DFT results

We ran LAK on the (100) Cs₂Te₃ surface (space group Immm) (thickness t = 8.8 Å) (remark: doubtful: it includes the strain energy of another functional's geometry) and found that its surface formation energy is 0.1 J/m^2.
When the (10-10) surface of Zr3Ir2PdAl3 (space group P-62m) (18.5 Å film) is calculated with HISS, the electron work function is 4.0 eV.
When an atomically thin sheet of SiP is calculated with LDA, the valence band maximum below the vacuum level is 6.0 eV.
When Au at the Ag position in RhAgF₆ (space group R3̄) (1 of 4 replaced) is calculated with PBEsol, the electronic density of states near the Fermi level (within about 0.4 eV) is 0.664 states/eV per atom, the near-E_F spin polarization is -40.87 %, the net magnetic moment of the simulation cell (spin only) is 7.971 μ_B and the maximum spin magnetic moment on a single atom is 0.797 μ_B.
When FeCo₂Ni₅ (space group Cmmm) is calculated with PET-OMat-S (machine-learned potential), the modulus of rigidity (Hill average) is 90.20 GPa, the E_VRH is 232.7 GPa, the largest normal-mode wavenumber at the simulation cell's Brillouin-zone center is 274.5 cm⁻¹, the enthalpy of mixing ΔH_mix from the Cmmm end members Co₃Ni₅ and Fe₃Ni₅ is 0.153 meV atom⁻¹, the VRH Poisson's ratio is 0.290 and the longitudinal sound velocity v_l (polycrystalline) is 5.854 km/s.
We ran PBEsol on Au substituting for Hg (site 1 of 2) in MgCd3Hg2S6 (space group Cm) (1 in 6) (remark: doubtful: the moment doesn't fit the electron count, so bands are partly filled on this k-mesh) and found that its calculated largest gap near E_F is 0.498 eV and its calculated energy gap between occupied and unoccupied states is 0.000 eV.
When Co at the Ta position in TaTe₄ (space group Cccm) (1 of 8 replaced) is calculated with PBEsol, the a-axis lattice constant is 9.176 angstrom, the lattice constant b is 9.204 angstrom, the cell length c is 6.847 angstrom, the mean dopant–neighbour distance over the 8 closest atoms is 2.747 angstrom and the per-atom volume change ΔV/V_0 is 0.677 %.
When a neutral vacant Bi site in LiSc₂BiO₆ (space group R3) (40-atom simulation cell, with respect to the elemental phases) is calculated with r²SCAN, the energy of formation is 9.4 eV.
We ran optPBE-vdW on the (100) surface of RhCo2 (space group P4/nmm) (10.3 Å film) (remark: doubtful: it includes the strain energy of another functional's geometry) and found that its surface formation energy is 2.4 J/m^2.
When W substituting for Sc (next to 3 C) in Sc3GaCN (space group P-3m1) (1 in 18) is calculated with PET-OMAD-S (machine-learned potential), the substitution energy E_sub is -1.3 eV.
We ran rVV10 on CoO₈Cl₂ (space group R3̄) and found that its modulus of rigidity (Hill average) is 18.52 GPa, its E_VRH is 43.83 GPa, its C11 is 60.09 GPa, its C12 is 16.70 GPa, its C13 is 11.26 GPa and its C33 is 26.64 GPa.
When Bi at the Sn position in a sheet of HfZrSnS₆ (1 of 4 replaced) is calculated with BLYP, the electron work function is 6.4 eV.
We ran PET-MAD-S 1.6 (machine-learned potential) on a neutral Sc antisite on the La site in LaScAl₄ (space group C2/m) (36-atom simulation cell, with respect to the elemental phases) and found that its energy of formation is 0.0 eV.
When the (112̄0) ScInS₂ surface (space group P6₃/mmc) (thickness t = 7.3 Å) is calculated with PBEsol, the calculated lowest direct band-gap energy E_dir is 1.275 eV.
We ran r²SCAN on the (110) CoNi₃ surface (space group P4/mmm) (thickness t = 3.5 Å) and found that its electronic density of states near the Fermi level (within about 0.2 eV) is 1.267 states/eV per atom, its near-E_F spin polarization is -74.57 % and its maximum spin magnetic moment on a single atom is 2.027 μ_B.
When GeSi3 (space group Pmmn) is calculated with HSE06, the a-axis lattice constant is 3.888 angstrom, the lattice constant b is 7.775 angstrom, the cell length c is 5.486 angstrom, the ρ is 3.142 g/cm³, the mean NN distance is 2.363 angstrom and the d_min (non-H atoms only) is 2.352 angstrom.